DFT results

Within ωB97M-V//ωB97X-D3(BJ), the gas-phase dissociative electron attachment e⁻ + 4-NCC6H4NH2 → C7H4N⁻ (SMILES N#Cc1cc[c]cc1) + NH2 (parent molecule: 4-aminobenzonitrile) (remark: not checked against measurements) is found to have a thermochemical threshold at 0 K of 2.77 eV.
Within r²SCAN+rVV10, the band of the bend of OH bonded to two Hf (the 2nd highest in wavenumber of 3 such; one mode per cell) at the reacting site before the step O-H* + SiMe3(NMe2) → O-SiMe3* + HNMe2 on hydroxylated monoclinic HfO₂(001) (bridging OH density 7.6 nm⁻²) (1.1 nm² cell) (remark: not checked against measurements) is found to have an IR intensity per cell from the dynamic dipole normal to the surface of 11 km/mol.
Within RPBE on r²SCAN geometries, slip on (101) with slip vector [010] in TiSi in Pnma (between atomic planes 1.02 Å apart, axes b < c < a) (remark: not checked against measurements) is found to have an unstable stacking fault energy γ_usf with relaxation only normal to the slip plane of 2600 mJ/m².
a free-standing ZrO₂ slab (parent phase: polar orthorhombic Pca21, orientation: (001), cation layers: 6) (polar axis c, with 1 × (O replaced by N on the positive face and H⁺ added on the negative face) per 27 Å² cell) was studied in r²SCAN on r²SCAN+rVV10 geometries (remark: not checked against measurements; sensitive to the arrangement of H), where its vacuum level difference between the polar faces (positive minus negative) equals 1.33 eV.
the W/o-Hf₀.₅Zr₀.₅O₂/W stack in short circuit ((001)-oriented Pca2_1 film, (110)-oriented metal) (8 cation planes thick, ordered alloy, bcc W strained to fit the film, abrupt single-domain model, polarization counted from cubic fluorite, with W in place of all the outermost cations and 1 O added for each outermost cation at its top interface, polarized away from the top interface, at the interface that the polarization points toward) was studied in r²SCAN+rVV10 (remark: not checked against measurements; the film became distorted at an interface), where its density of atomic contacts across the interface between film-side O and electrode-side W equals 8.8 per nm², its shortest contact distance between film O and electrode W atoms equals 2.01 Å, its ⟨d⟩ of O(film)–W(electrode) contacts equals 2.08 Å, its density of atomic contacts across the interface between film-side Zr and electrode-side W equals 15.1 per nm², its shortest contact distance between film Zr and electrode W atoms equals 2.84 Å and its ⟨d⟩ of Zr(film)–W(electrode) contacts equals 3.27 Å.
Within ωB97M-V//ωB97X-D3(BJ), the gas-phase ion-pair formation e⁻ + GeMe3Br → GeMe2Br⁺ + CH3⁻ + e⁻ (remark: not checked against measurements) is found to have a thermochemical threshold at 0 K of 10.17 eV.
Al(CH₃)₃ on the (0001) surface of ruthenium was studied in r²SCAN+rVV10//rev-vdW-DF2 (remark: the same calculation in rev-vdW-DF2 missed its lab check on binding energies; some starts fell apart, so it may be short-lived), where its harmonic free energy of adsorption at 10 Pa and 200 °C equals -0.96 eV, its harmonic free energy of adsorption at 10 Pa and 300 °C equals -0.68 eV and its harmonic free energy of adsorption at 10 Pa and 400 °C equals -0.39 eV.
Within r²SCAN+rVV10 with HSE06 band edges, Zr incorporated on the Ge sublattice in Ge₄Se₃S in P1̄ (an ordered alloy, on the 2i site with 1 S + 2 Se neighbours at a mean 2.53 Å) (remark: a lower state may be missing; less sure for a partly filled d or f shell) is found to have a (2+/+) defect level above the top of the valence band of 0.56 eV, a (2+/+) defect level below the bottom of the conduction band of 0.90 eV, a (+/0) defect level above the top of the valence band of 1.12 eV and a (+/0) defect level below the bottom of the conduction band of 0.34 eV.
Within transition-state theory on rev-vdW-DF2//r²SCAN+rVV10, tricarbonyl(trimethylenemethane)ruthenium adsorbed on a full inhibitor layer of acetic acid (bound by AcOH → C2H3O2* + H*; 3.2 per nm²), less one molecule per cell, on bare C54-TiSi2(001) (1.57 nm² cell, gas at 10 Pa) (remark: not checked against measurements; its electronic state is in doubt; the slab has a lower form; with estimated vibrations) is found to have a common logarithm of the fraction of sites occupied by the intact molecule at equilibrium at 250 °C, disregarding reactions of -10.5.
Within r²SCAN + Boltzmann transport with a constant mean free path, AgTe₃ in Im3̄m (r2SCAN structure) (remark: this method missed its lab check; without dispersion, so weakly bound layers or chains may lie too far apart; the lattice has imaginary phonons at 295 K in one or more functionals) is found to have a Hall carrier density at 295 K from the absolute value of the average Hall coefficient of 4.72 ×10²² cm⁻³ and a Hall mobility per nm of mean free path at 295 K of 1.10 cm² V⁻¹ s⁻¹.
A surface O atom (bonded to 3 Ir; 1.1 Å below the surface's top heavy atom; one of 12 alike) of bare IrO₂(110) surface was studied in r²SCAN+rVV10 (remark: the thin slab distorts), where its smallest bond length d(O–Ir) equals 1.95 Å and its maximum O–Ir bond length equals 2.00 Å.
a vacant O site near the interface of the HfO₂/SiO₂ stack on the (001) face of Si (1.1 Å into the amorphous SiO2 from interface 1, the upper (001) face of Si against SiO2, total charge 0, reaction: Si-Si + HF → Si-F + H-Si) was studied in r²SCAN+rVV10 (remark: one path at one site in one model; may include a change elsewhere in the stack; not checked against measurements), where its activation energy of the forward reaction equals 0.89 eV, its barrier height for the reverse reaction equals 3.37 eV and its ΔE_rxn equals -2.49 eV.